First-principles data

Crystal & Space group & Theory & Result \\
\hline
C$_{12}$H$_{16}$AgBF$_4$N$_4$O$_2$ & P-4, no. 81 & r²SCAN+rVV10 & effective mass of electrons 7.20 m0 \\
SrCu2Ga3 & Cmcm & r2SCAN & spectral reflectance R(λ) at 450 nm 60 %; spectral reflectance R(λ) at 550 nm 60 %; spectral reflectance R(λ) at 633 nm 59 %; spectral reflectance R(λ) at 650 nm 59 % \\
TlCeF$_6$ & Fm-3m, no. 225 & r2SCAN & VB effective density of states at 300 K 5e+19 per cm³ \\
BaRu4As12 & Im-3 & HSE06 & calculated electronic band gap 0.0 eV \\
MoNi$_7$ & P-6m2, no. 187 & r2SCAN & modulus of rigidity 87.9 GPa; elastic modulus (E) 235 GPa; Poisson's ratio σ 0.33; calculated density 9.54 g/cm^3; hydrostatic bulk modulus 236 GPa; A^U 0.35 \\
Sr$_3$V(BO$_3$)$_3$ & R-3, no. 148 & r²SCAN+U & ΔE$_f$ -3.0 eV atom⁻¹ \\
Nb$_2$Rh$_6$B & Fm-3m, no. 225 & r2SCAN & principal component of the electric field gradient at the niobium site 0.00 ×10²¹ V/m²; principal component of the electric field gradient at the rhodium site -2.17 ×10²¹ V/m²; asymmetry parameter η of the Rh EFG tensor 0.00; principal component of the electric field gradient at the boron site 0.00 ×10²¹ V/m² \\
Ba$_{12}$RhAu$_5$ & C2/m, no. 12 & r²SCAN+rVV10 & N_5d(E$_F$) of Ba in states/(eV·Ba atom) 0.76; N_4d(E$_F$) of Rh in states/(eV·Rh atom) 0.11; N_5d(E$_F$) of Au in states/(eV·Au atom) 0.022 \\
RbLaTeCl$_2$ & Cmcm, no. 63 & r²SCAN+rVV10 & NN La–Cl separation 2.74 Å; NN Rb–Cl separation 3.25 Å; NN La–Te separation 3.26 Å \\
Na$_2$BeH$_4$ & Pnma, no. 62 & r²SCAN shifted to the HSE06 gap & direct optical absorption onset E$_{onset}$ at 1 μm⁻¹ 6.06 eV; calculated absorption onset relative to the band gap 0.50 eV; direct optical absorption onset E$_{onset}$ at 10 μm⁻¹ 6.68 eV; α at 589 nm (direct transitions only) 0.00 per μm; maximum theoretical PV efficiency for a 0.5-micrometer-thick absorber (direct absorption only) 0.0 % \\
Co$_8$Pd & I4/mmm, no. 139 & r2SCAN & average Bader charge of Co 0.07 e; average Bader charge of Pd -0.58 e \\
Hf$_2$Ga$_2$Al & Fdd2, no. 43 & r2SCAN & cell volume per atom 17 Å3/atom \\